Simulation summary

Q: What does DFT (PBEsol) give for tetragonal VReSi4 (P4/mmm)?
A: The calculated Eg is 0.0 eV.

Q: What does hybrid DFT (HSE06) give for rhombohedral AcPaO4 (R-3m)?
A: The calculated direct band gap is 3.54 eV.

Task: estimate the DFT code (PBEsol) result for HfO2: monoclinic HfO2 with 1 Ag, 1 C, 1 O and 1 H added, in charge state +2, structure e66b34.
Answer: total energy change from the initial state 1.26 eV

Task: estimate the DFT (r2SCAN) result for triclinic Si4O7(O2) (P1) (treated as non-magnetic).
Answer: density 2.21 g/cm³ and cohesive energy (E_coh) 6.06 eV per atom

Q: What does PET-MAD, on structures that it relaxed and DFT didn't give for the (100) surface of Mn3GaC (Pm-3m) (remark: on the Mn2C side of (100), with the saddle 0.32 eV below the gas)?
A: The activation energy for dissociative chemisorption of H2(g) (ML potential energies and geometries) is 0.00 eV.

Q: What does DFT (PBE) give for rhombohedral Pa2O5(10-11) (R-3m)?
A: The E_surf is 0.6 J/m².

Q: What does DFT (r2SCAN) give for inverse spinel Mg2TiO4 (Imma)?
A: The calculated Eg is 3.1 eV.

Q: What does DFT (PBE) give for tetragonal Ba4Y3Pb4 (P-42m)?
A: The ΔHf is -0.4 eV per atom.

Task: estimate the DFT code (PBE) result for NbN on nitride planes Al·Al·Al·Al·Al·Al·Al·In·Al·Al·Al·Al·Al on GaN at +0% strain, In in channel plane 5 (remark: planes in order from the GaN).
Answer: areal carrier density 16.9 10¹²/cm², smallest buckling of any nitride plane 0.57 Å, depth of the 2DEG in the channel 10.0 Å and intersubband energy separation ΔE 0.715 eV

Q: What does r2SCAN+rVV10 give for rhombohedral LiSbF6(01-12) (R-3)?
A: The VBM depth below vacuum (semi-local functional) is 11.19 eV and the semi-local DFT electron affinity (EA) is 4.97 eV.

Task: estimate the PBEsol against the same mixture result for orthorhombic KVO2(OH)2 (P212121) (compare: mixture).
Answer: PBEsol decomposition energy ΔE_decomp (compound minus competing-phase mixture) 26 meV per atom

Task: estimate the a learned potential, on slabs that it relaxed and DFT didn't result for hexagonal GdGaGe (P-6m2) (face: (0 0 1)).
Answer: area-weighted surface energy of the Wulff shape (MLIP-relaxed slabs, no DFT relaxation) 0.85 J/m², Wulff area fraction of the main facet family from slabs relaxed with a machine-learning potential but not with DFT 72 %, flatness of the Wulff construction from slabs optimized with a machine-learned interatomic potential and not with DFT 1, Wulff shape elongation (MLIP-relaxed slabs, no DFT relaxation) 1.04, Wulff shape sphericity (MLIP-relaxed slabs, no DFT relaxation) 0.93 and area fraction of {001} facets in the Wulff shape (MLIP-relaxed slabs, no DFT relaxation) 0.0 %

Q: What does VASP (PBE) give for a 6 µm thick 3C-C layer with a doping concentration of 4 × 10¹⁵ cm⁻³?
A: The breakdown voltage is 1310 V, the electron vd at breakdown is 1.67 10⁷ cm/s and the hole ionization threshold is 6.28 eV.

Task: estimate the HSE06+D3 result for Cu4TiS4 (I-42m).
Answer: magnetization M 0.0 Bohr magnetons per atom

Q: What does r2SCAN+D4 give for TiOCl (Pmmn)?
A: The density is 3.21 g/cm³.
Experiment gives it a density of 3.14 g/cm³ (FeOCl type, 293 K, pycnometry).

Task: estimate the a learned potential, on slabs that it relaxed and DFT didn't result for rhombohedral Tb5Al4C6H2 (R-3m).
Answer: area-weighted surface energy of the Wulff shape (MLIP-relaxed slabs, no DFT relaxation) 1.13 J/m², Wulff area fraction of the main facet family from slabs relaxed with a machine-learning potential but not with DFT 53 %, flatness of the Wulff construction from slabs optimized with a machine-learned interatomic potential and not with DFT 2.08, Wulff shape elongation (MLIP-relaxed slabs, no DFT relaxation) 1 and Wulff shape sphericity (MLIP-relaxed slabs, no DFT relaxation) 0.78

Q: What does DFT (r2SCAN) give for orthorhombic Th3CN2(001) (Immm)?
A: The work function φ is 2.0 eV.

Task: estimate the DFT (r2SCAN) result for AgCdSb2O7 (Imma).
Answer: ΔHf -1.3 eV per atom

Q: What does DFT (PBE) give for hexagonal CsLi2Pt3 (P6/mmm)?
A: The ΔHf is -0.3 eV per atom.

Task: estimate the DFT (r2SCAN) result for MgPd3B (Pm-3m).
Answer: ΔHf -0.5 eV per atom

Q: What does DFT (PBEsol) give for TlPd2Se3 (R-3m)?
A: The calculated direct band gap is 0.44 eV.

Task: estimate the DFT (r2SCAN) result for tetragonal Ta5As4(210) (I4/m).
Answer: work function φ 3.9 eV

Task: estimate the DFT (r2SCAN) result for orthorhombic Dy2NiSi2 (Immm).
Answer: V/N 19 Å³/atom

Task: estimate the hybrid DFT (HSE06) result for TlSbF8 (Cmmm).
Answer: calculated direct band gap 5.23 eV